DFT results

amorphous Si3N4 with NH2 and NH surface densities of 4.3 and 4.3 nm⁻², etch step (*N)3Si(NH2) + HF(g) + NH3(g) → (*N)3SiF + NH3(g) + NH3(g) (HF replacing NH2, with NH3 as the proton's relay), scission of the 1.72 Å bond at the Si with starting Si-N bonds of 1.72, 1.75, 1.77 and 1.77 Å, in-plane cell area 1.16 nm²
functional: HSE06-D3(BJ)//r²SCAN+rVV10
remark: not checked against measurements; its edge-sharing tetrahedra may be unusually reactive; one patch of a glass that a learned potential made; one site of one small amorphous model; the surface is metastable, as it has a lower form
ΔE_rxn with reactants and products at infinite separation: -0.95 eV
adsorbed product complex energy with respect to the isolated reactants: -1.61 eV
energy required to desorb both gaseous products: 0.66 eV

the reaction MoOF* → MoF* + O* on Mo(110)
functional: optB88-vdW//rev-vdW-DF2
remark: this method puts whole depositions too far uphill
reaction energy E_rxn, non-interacting separate adsorbates: -0.11 eV

bond-breaking step SiCl2* → SiCl* + chlorine adatom on rhodium (111) with a preadsorbed CO density of 7.9 nm⁻², simulation cell of 1.01 nm² in the surface plane
functional: rev-vdW-DF2
remark: not checked against measurements
reaction energy E_rxn, non-interacting separate adsorbates: 0.00 eV

surface step TiCl4* + H* ⟶ TiCl3* + HCl* on Al3Ti(110) terminated by Al
functional: r²SCAN+rVV10//rev-vdW-DF2
remark: this method puts whole depositions too far uphill; may include the slab's own magnetism
reaction energy E_rxn, non-interacting separate adsorbates: 1.73 eV

amorphous TiO2 with 4.1 OH/nm², reaction O-H* + Ru(tmm)(CO)3 → O-Ru(CO)3(tmm·H)* (Ru(tmm)(CO)3 = tricarbonyl(trimethylenemethane)ruthenium) at a full inhibitor layer of butanethiol (bound by BuSH + OH* → C4H9S* + H2O; 2.7 per nm²), lateral cell area: 1.46 nm²
functional: HSE06-D3(BJ)//r²SCAN+rVV10
remark: not checked against measurements; a surface atom is drawn up, over an unknown barrier; one patch of a glass that a learned potential made
reaction energy to the adsorbed products, relative to the separated reactants: -0.36 eV

the reaction Ru(CH3)Cp(CO)2* → Ru(CH3)Cp(CO)* + CO* on Ru(0001)
functional: optB88-vdW//rev-vdW-DF2
remark: this method puts whole depositions too far uphill
reaction energy E_rxn, non-interacting separate adsorbates: -0.54 eV

elementary step *SiIN(C(CH3)(NCH(CH3)2))(CH(CH3)2) → *SiN(C(CH3)(NCH(CH3)2))(CH(CH3)2) + *I on the Ni/Si termination of NiSi(111)
functional: optB88-vdW//rev-vdW-DF2
remark: not checked against measurements; the surface itself rearranges
reaction energy E_rxn, non-interacting separate adsorbates: -0.90 eV

H-covered Si(001)-2×1 with unrebonded SB steps, reaction H* + H* → H2(g) (recombinative desorption) at two neighbouring atoms of a step's edge (Si-H and Si-H), 4.73 nm² cell
functional: rev-vdW-DF2//r²SCAN+rVV10
remark: not checked against measurements
energy change of reaction, final state = separated products: 2.25 eV

Ti(C2H4)I3* → TiI3* + C2H4* on Al-terminated γ-TiAl(110)
functional: optB88-vdW//rev-vdW-DF2
remark: this method puts whole depositions too far uphill
reaction energy E_rxn, non-interacting separate adsorbates: 0.41 eV

surface step WBr* + H* → W* + HBr* on a W(110) surface
functional: rev-vdW-DF2
remark: this method puts whole depositions too far uphill
reaction energy E_rxn, non-interacting separate adsorbates: 2.31 eV

amorphous HfO2 network, reaction Hf-O + CH3OH → Hf-OCH3 + H-O of one molecule with one Hf-O bond, for one 2.12 Å bond chosen as representative, with 6 O around the Hf under attack and 4 Hf around the leaving O, at 89°, 102° and 137° to the bond
functional: PBE0-D3(BJ) on r²SCAN+rVV10 geometries
remark: the same calculation in r2SCAN+rVV10 missed its lab check on reaction energies; a learned potential made the glass; other bonds change too; the search is unsure in glasses with a metal; the molecule falls apart with no barrier
reaction energy relative to the gas-phase molecule and the pristine glass (negative = exothermic): 3.28 eV

amorphous Al2O3 with 7.2 OH/nm², reaction O-H* + MoCp2H2 → O-MoH2(C5H5)* + CpH (MoCp2H2 = bis(cyclopentadienyl)dihydridomolybdenum) at a full inhibitor layer of acetic acid (bound by AcOH + OH* → C2H3O2* + H2O; 5.4 per nm²), less one molecule per cell,, lateral cell area: 1.11 nm²
functional: optB88-vdW//r²SCAN+rVV10
remark: not checked against measurements; one patch of a glass that a learned potential made; the reference layer relaxed to a lower form; the separated products may be too high; the slab has a lower form
reaction energy between isolated reactants and isolated products: 1.26 eV

elementary step Ir(C2H5)Cl2* + * → Ir(C2H4)Cl2* + H* on Ir(111)
functional: optB88-vdW//rev-vdW-DF2
remark: this method puts whole depositions too far uphill
reaction energy E_rxn, non-interacting separate adsorbates: -0.29 eV

amorphous SiO2 with 4.1 OH/nm², reaction O-H* + Mo(cht)(CO)3 → O-Mo(CO)3(cht·H)* (Mo(cht)(CO)3 = tricarbonyl(cycloheptatriene)molybdenum), lateral cell area: 1.45 nm²
functional: ωB97M-V//r²SCAN+rVV10
remark: not checked against measurements; one patch of a glass that a learned potential made; the slab has a lower form
reaction energy to the adsorbed products, relative to the separated reactants: -1.28 eV

bare Si0.5Ge0.5(100), with buckled dimers (p(2×2)), etch step Cl2(g) → Cl (on 1 Ge) + Cl (on 1 Si) (Cl2 breaking its Cl-Cl bond), periodic slab with a lateral area of 1.22 nm²
functional: rev-vdW-DF2//r²SCAN+rVV10
remark: not checked against measurements; one random arrangement of the alloy
E_rxn (product minus isolated reactants): -4.32 eV

the reaction Ti(NH2)I4* → TiI4* + NH2* on N/Ti-terminated TiN(100)
functional: r²SCAN+rVV10//rev-vdW-DF2
remark: this method puts whole depositions too far uphill; an adsorbed state has a lower form, perhaps behind a barrier
reaction energy E_rxn, non-interacting separate adsorbates: 1.66 eV

the reaction Ta(N(CH3)2)4(NH2)* → Ta(HN(CH3)2)(N(CH3)2)3(NH)* on N-terminated ε-TaN(10-11)
functional: rev-vdW-DF2
remark: this method puts whole depositions too far uphill
reaction energy E_rxn, non-interacting separate adsorbates: -0.45 eV

the reaction Al(C2H5)2Br* → Al(C2H5)Br* + C2H5* on Al-terminated Al3Ta(110)
functional: rev-vdW-DF2
remark: this method puts whole depositions too far uphill
reaction energy E_rxn, non-interacting separate adsorbates: 0.23 eV

splitting of surface-bound HCO into surface-bound CO and one hydrogen adatom on the (001) face of beta-Mo2N terminated by molybdenum and nitrogen
functional: optB88-vdW//rev-vdW-DF2
remark: not checked against measurements
reaction energy E_rxn, non-interacting separate adsorbates: -0.07 eV

the reaction cyclo[CH(SiI3)CHCHCHCH]* → (Cp)* + SiI3* on Si-terminated C54-TiSi2(111)
functional: r²SCAN+rVV10//rev-vdW-DF2
remark: not checked against measurements; the surface itself rearranges
reaction energy E_rxn, non-interacting separate adsorbates: -0.85 eV

breakdown of Co(CO)(NO) already adsorbed on Co/Si-terminated CoSi(100) into Co(NO)* and CO*
functional: r²SCAN+rVV10//rev-vdW-DF2
remark: this method puts whole depositions too far uphill; the slab's lower magnetic state isn't used
reaction energy E_rxn, non-interacting separate adsorbates: 0.08 eV

*AlH(CH3)2F → *AlH(CH3)2 + *F on the Al/Ir-terminated IrAl(110) facet
functional: optB88-vdW//rev-vdW-DF2
remark: this method puts whole depositions too far uphill; a bond is so stretched that an adsorbate may be little more than its pieces
reaction energy E_rxn, non-interacting separate adsorbates: 0.86 eV

amorphous Si4O5N2, reaction Si-O + HF → Si-F + H-O of one molecule with one Si-O bond, at one 1.64 Å bond picked for a low transition state, with the attacked Si bonded to 3 O and 1 N, and the leaving O to 2 Si at an angle of 125° to the bond
functional: rev-vdW-DF2 on r²SCAN+rVV10 geometries
remark: the same calculation in r2SCAN+rVV10 missed its lab check on reaction energies; a learned potential made the glass; the attacked bond doesn't fully break
reaction energy relative to the gas-phase molecule and the pristine glass (negative = exothermic): -0.42 eV

surface step SiH4* + Cl* ⟶ SiH3* + HCl* on CoSi2(111) terminated by Si
functional: RPBE//rev-vdW-DF2
remark: not checked against measurements; an adsorbed state has a lower form, perhaps behind a barrier
reaction energy E_rxn, non-interacting separate adsorbates: -0.01 eV

the reaction SiI4* → SiI3* + I* on Si-terminated NbSi2(10-12)
functional: optB88-vdW//rev-vdW-DF2
remark: not checked against measurements
reaction energy E_rxn, non-interacting separate adsorbates: -1.58 eV

CoF_ads → Co_ads + F_ads on the (0001) surface of cobalt
functional: optB88-vdW//rev-vdW-DF2
remark: this method puts whole depositions too far uphill
reaction energy E_rxn, non-interacting separate adsorbates: 0.30 eV